First-principles data

formula & case & theory & remark & thermochemical threshold at 0 K [eV] \\
\hline
gas-phase ion-pair formation e⁻ + TiPh(OMe)3 → Ti(OMe)3⁺ + Ph⁻ + e⁻ & - & B2GP-PLYP-D3(BJ)//ωB97X-D3(BJ) & not checked against measurements & 8.42 \\
the gas-phase dissociative ionization e⁻ + LaEt2(OH) → LaEt2 + OH⁺ + 2 e⁻ & - & r²SCAN-D4//ωB97X-D3(BJ) & not checked against measurements & 18.18 \\
gas-phase dissociative electron attachment e⁻ + V(tBu)Cl3 → V(tBu)Cl2 + Cl⁻ & - & B2GP-PLYP-D3(BJ)//ωB97X-D3(BJ) & not checked against measurements; spin-contaminated & -0.21 \\
gas-phase ion-pair formation e⁻ + ZnEt(iPr) → Zn(iPr)⁺ + C2H5⁻ + e⁻ & - & CCSD(T)//ωB97X-D3(BJ) & not checked against measurements & 9.82 \\
the gas-phase ion-pair formation e⁻ + Ru(CO)2(tBu-dad) → Ru(CO)2⁺ + tBu-dad⁻ + e⁻ & tBu-dad: 1,4-di-tert-butyl-1,4-diazabutadiene & B2GP-PLYP-D3(BJ)//ωB97X-D3(BJ) & not checked against measurements; a ground state's spin is unsure & 10.48 \\
gas-phase dissociative electron attachment e⁻ + Ti(C5Me5)H3 → TiH3 + C5Me5⁻ & - & r²SCAN-D4//ωB97X-D3(BJ) & not checked against measurements & 2.76 \\
polar dissociation of an isolated BCl2(NC4H8) molecule to BCl(NC4H8)⁺ and Cl⁻ by electron impact & ligand: pyrrolidino & PBE0-D3(BJ)//ωB97X-D3(BJ) & not checked against measurements & 7.89 \\
gas-phase ion-pair formation e⁻ + Si(NMe2)(OEt) → Si(OEt)⁻ + NMe2⁺ (rearranged) + e⁻ & - & CCSD(T)//ωB97X-D3(BJ) & not checked against measurements & 9.30 \\
the gas-phase dissociative ionization e⁻ + Ti(NHtBu)(OMe)3 → Ti(OMe)3⁺ + NHtBu + 2 e⁻ & - & PBE0-D3(BJ)//ωB97X-D3(BJ) & not checked against measurements & 9.80 \\
the gas-phase ion-pair formation e⁻ + Se(OiPr)2 → Se(OiPr)⁻ + OiPr⁺ (rearranged) + e⁻ & - & PBE0-D3(BJ)//ωB97X-D3(BJ) & not checked against measurements & 6.26 \\
the gas-phase dissociative electron attachment e⁻ + Mg(OH)(Me-amd) → Mg(Me-amd) + OH⁻ & Me-amd: N,N'-dimethylacetamidinato & ωB97M-V//ωB97X-D3(BJ) & not checked against measurements & 3.26 \\
gas-phase ion-pair formation e⁻ + Hf(NH2)2(NMe2) → Hf(NH2)2⁻ + NMe2⁺ (rearranged) + e⁻ & - & CCSD(T)//ωB97X-D3(BJ) & not checked against measurements & 9.36 \\
gas-phase dissociative ionization e⁻ + Re(NMe2) → Re + NMe2⁺ (rearranged) + 2 e⁻ & - & PBE0-D3(BJ)//ωB97X-D3(BJ) & not checked against measurements & 8.19 \\
the gas-phase dissociative electron attachment e⁻ + Cu(nacnac)(OH2) → Cu(OH2) + nacnac⁻ & nacnac: N,N'-dimethyl-2,4-pentanediiminato & ωB97M-V//ωB97X-D3(BJ) & not checked against measurements & 1.93 \\
gas-phase dissociative electron attachment e⁻ + TeCl(NHtBu) → Te(NHtBu) + Cl⁻ & - & r²SCAN-D4//ωB97X-D3(BJ) & not checked against measurements & -0.80 \\
electron-impact cracking of HfCl4(C2H4) gas to HfCl3(C2H4)⁺ + Cl + 2e⁻ & - & CCSD(T)//ωB97X-D3(BJ) & not checked against measurements & 11.26 \\
the gas-phase ion-pair formation e⁻ + LaCl2(NiPr2) → LaCl(NiPr2)⁺ + Cl⁻ + e⁻ & - & r²SCAN-D4//ωB97X-D3(BJ) & not checked against measurements & 6.61 \\
gas-phase dissociative ionization e⁻ + BMe2(tBu) → BMe(tBu)⁺ + CH3 + 2 e⁻ & - & B2GP-PLYP-D3(BJ)//ωB97X-D3(BJ) & not checked against measurements & 10.04 \\
gas-phase dissociative electron attachment e⁻ + InCpCl2 → InCpCl⁻ + Cl & - & B2GP-PLYP-D3(BJ)//ωB97X-D3(BJ) & not checked against measurements & 0.49 \\
gas-phase dissociative electron attachment e⁻ + GeMe3Et → GeMe2Et + CH3⁻ & - & CCSD(T)//ωB97X-D3(BJ) & not checked against measurements & 3.43 \\
gas-phase negative ion formation via e⁻ + GaCl2(NiPr2) → GaCl(NiPr2) + Cl⁻ & - & B2GP-PLYP-D3(BJ)//ωB97X-D3(BJ) & not checked against measurements & 0.82 \\
the gas-phase ion-pair formation e⁻ + SnMe2(NMe2) → SnMe2⁻ + NMe2⁺ (rearranged) + e⁻ & - & PBE0-D3(BJ)//ωB97X-D3(BJ) & not checked against measurements & 6.67 \\
gas-phase dissociative electron attachment e⁻ + ZrCl3(NMe2) → ZrCl2(NMe2) + Cl⁻ & - & CCSD(T)//ωB97X-D3(BJ) & not checked against measurements & 1.48 \\
the gas-phase dissociative ionization e⁻ + Mg(NHMe)(NEtMe) → Mg(NEtMe)⁺ (rearranged) + NHMe + 2 e⁻ & - & ωB97M-V//ωB97X-D3(BJ) & not checked against measurements & 9.78 \\
gas-phase dissociative ionization e⁻ + SnMe2(CF3) → SnMe(CF3)⁺ + CH3 + 2 e⁻ & - & CCSD(T)//ωB97X-D3(BJ) & not checked against measurements & 10.24 \\
the gas-phase dissociative ionization e⁻ + ZrF4(C2H4) → ZrF4 + C2H4⁺ + 2 e⁻ & - & CCSD(T)//ωB97X-D3(BJ) & not checked against measurements & 10.78 \\
gas-phase dissociative electron attachment e⁻ + MnCp(CO)(SMe2) → MnCp(SMe2)⁻ (as loosely held pieces) + CO & - & PBE0-D3(BJ)//ωB97X-D3(BJ) & not checked against measurements & 0.65 \\
gas-phase dissociative electron attachment e⁻ + TeCl(OtBu) → TeCl⁻ + OtBu & - & r²SCAN-D4//ωB97X-D3(BJ) & not checked against measurements & -0.06 \\
gas-phase ion-pair formation e⁻ + ScCl2(OtBu) → ScCl2⁻ + OtBu⁺ (rearranged) + e⁻ & - & r²SCAN-D4//ωB97X-D3(BJ) & not checked against measurements & 9.61 \\
the gas-phase ion-pair formation e⁻ + SbCl3(NHMe2) → SbCl2(NHMe2)⁺ + Cl⁻ + e⁻ & - & CCSD(T)//ωB97X-D3(BJ) & not checked against measurements & 6.01 \\
gas-phase dissociative ionization e⁻ + LaCl2(NHtBu) → LaCl(NHtBu) + Cl⁺ + 2 e⁻ & - & r²SCAN-D4//ωB97X-D3(BJ) & not checked against measurements & 18.31 \\
the gas-phase ion-pair formation e⁻ + HfCl(NMe2)3 → HfCl(NMe2)2⁻ + NMe2⁺ (rearranged) + e⁻ & - & PBE0-D3(BJ)//ωB97X-D3(BJ) & not checked against measurements & 9.57 \\